1. wet-etch step in which aqueous OH⁻ breaks the W-O bond of the WO3 cluster model WO2(OH)-OWO2OH, 3 further explicit waters, etchant at 1 mol/L, hydrolysis: r2SCAN-D4/SMD//B3LYP-D4 (remark: this method missed its lab check; the change with temperature is unreliable; the metal has fewer neighbors than in many solids, so may react far more easily than its film; the metal may hold too few waters; ωB97M-V's barriers on metals are below measured ones; forms with a further bridge, which can be much lower, were left out) base-10 logarithm of the per-bond Eyring rate in s⁻¹ at 80 °C and an etchant concentration of 1 mol L⁻¹ 7.3
2. H3O⁺-promoted hydrolysis of the Si–N bond of the Si3N4 model cluster Si(OH)3-NHSiF3 in water, 3 further explicit waters, etchant at 1 mol/L, associative path: r2SCAN-D4/SMD//B3LYP-D4 (remark: this method missed its lab check; the change with temperature is unreliable; probably too high, as the hydronium must stay beside the bond; ωB97M-V's Si-N barriers are far below those from measured etch rates) base-10 logarithm of the per-bond Eyring rate in s⁻¹ at 80 °C and an etchant concentration of 1 mol L⁻¹ -0.2, base-10 logarithm of the per-bond Eyring rate in s⁻¹ at 160 °C and an etchant concentration of 1 mol L⁻¹ 0.5
3. attack of aqueous HF on Si(SiH3)2(OH)–H (molecular model of Si) with Si–H bond rupture, 3 further explicit waters, etchant at 1 mol/L, associative path: LC-ωPBE-D3(BJ)/SMD//B3LYP-D4 (remark: this method missed its lab check; the change with temperature is unreliable) base-10 logarithm of the per-bond Eyring rate in s⁻¹ at 80 °C and an etchant concentration of 1 mol L⁻¹ 1.3
4. F⁻-promoted Si–Ge bond hydrolysis of the SiGe cluster model Si(GeH3)(OH)2-GeH3 in water, 3 further explicit waters, etchant at 1 mol/L, direct path with no adduct: ωB97M-V/C-PCM//B3LYP-D4 (remark: this method missed its lab check; the change with temperature is unreliable; ωB97M-V's barriers for Ge and SiGe are far above those from measured etch rates) base-10 logarithm of the per-bond Eyring rate in s⁻¹ at 80 °C and an etchant concentration of 1 mol L⁻¹ 3.7
5. Si-H cleavage by HF2⁻(aq) in SiH(SiH3)2-H (cluster model for Si), 2 further explicit waters, etchant at 1 mol/L, associative path: PBE0-D3(BJ)/SMD//B3LYP-D4 (remark: this method missed its lab check; the change with temperature is unreliable) base-10 logarithm of the per-bond Eyring rate in s⁻¹ at 80 °C and an etchant concentration of 1 mol L⁻¹ 0.0
6. hydrolytic cleavage of the gallium–oxygen bond of the Ga2O3 model compound Ga(OH)2(H2O)-OGa(OH)2(H2O) by H3O⁺ in aqueous acid, 3 further explicit waters, etchant at 1 mol/L, hydrolysis: PBE0-D3(BJ)/SMD//B3LYP-D4 (remark: this method missed its lab check; the change with temperature is unreliable; the metal has fewer neighbors than in many solids, so may react far more easily than its film; the metal may hold too few waters; ωB97M-V's barriers on metals are below measured ones; forms with a further bridge, which can be much lower, were left out) base-10 logarithm of the per-bond Eyring rate in s⁻¹ at 80 °C and an etchant concentration of 1 mol L⁻¹ 8.4, base-10 logarithm of the per-bond Eyring rate in s⁻¹ at 160 °C and an etchant concentration of 1 mol L⁻¹ 6.9
7. aqueous cleavage of the Si-Si bond of Si(OH)3-SiH2BH3⁻ (a cluster model of boron-doped silicon) by HF, 3 further explicit waters, etchant at 1 mol/L, associative path: r2SCAN-D4/SMD//B3LYP-D4 (remark: this method missed its lab check; the change with temperature is unreliable) base-10 logarithm of the per-bond Eyring rate in s⁻¹ at 80 °C and an etchant concentration of 1 mol L⁻¹ -12.4
8. aqueous reaction Si(OH)3-NH2 + OH⁻ (Si–N scission, SiN_x cluster model), 1 further explicit water, etchant at 1 mol/L, associative path: r2SCAN-D4/SMD//B3LYP-D4 (remark: this method missed its lab check; the change with temperature is unreliable; with so few waters the separated reactants lie too high, so the etchant seems too reactive; ωB97M-V's Si-N barriers are far below those from measured etch rates) base-10 logarithm of the per-bond Eyring rate in s⁻¹ at 80 °C and an etchant concentration of 1 mol L⁻¹ 5.7
9. the aqueous cleavage of the Ge-O bond of Ge(OH)3-OGeH3 (a cluster model of GeO2) by H3PO4, 3 further explicit waters, etchant at 1 mol/L, associative path: ωB97M-V/C-PCM//B3LYP-D4 (remark: this method missed its lab check; the change with temperature is unreliable) base-10 logarithm of the per-bond Eyring rate in s⁻¹ at 80 °C and an etchant concentration of 1 mol L⁻¹ 6.6, base-10 logarithm of the per-bond Eyring rate in s⁻¹ at 160 °C and an etchant concentration of 1 mol L⁻¹ 5.5
10. the aqueous cleavage of the Si-Si bond of SiH-Si across the dimer of a nine-atom cage cut from Si(100) and capped with H (a cluster model of silicon) by water, 3 further explicit waters, in pure water, direct path with no adduct: PBE0-D3(BJ)/SMD//B3LYP-D4 (remark: this method missed its lab check; the change with temperature is unreliable) log10 k (Eyring, per bond, k in s⁻¹, 80 °C, pure water) -2.0, log10 k (Eyring, per bond, k in s⁻¹, 160 °C, pure water) -0.6
11. aqueous cleavage of the Si-O bond of Si(OH)3-OB(OH)3⁻ (a cluster model of borosilicate glass) by HF with H3O⁺, 3 further explicit waters, etchant at 1 mol/L, its parts already together, associative path: PBE0-D3(BJ)/SMD//B3LYP-D4 (remark: this method missed its lab check; the change with temperature is unreliable) base-10 logarithm of the per-bond Eyring rate in s⁻¹ at 80 °C and a pre-associated etchant concentration of 1 mol L⁻¹ 4.7
12. the aqueous cleavage of the Si-Si bond of Si(OH)3-SiH3 (a cluster model of silicon) by OH⁻, no further explicit waters, etchant at 1 mol/L, associative path: LC-ωPBE-D3(BJ)/SMD//B3LYP-D4 (remark: this method missed its lab check; the change with temperature is unreliable; with so few waters the separated reactants lie too high, so the etchant seems too reactive) base-10 logarithm of the per-bond Eyring rate in s⁻¹ at 80 °C and an etchant concentration of 1 mol L⁻¹ 4.4